Simulation summary

Task: estimate the DFT (LDA) result for Hf2Pt3 (I4/mmm).
Answer: density of states within about 0.2 eV of the Fermi level 0.440 states/eV per atom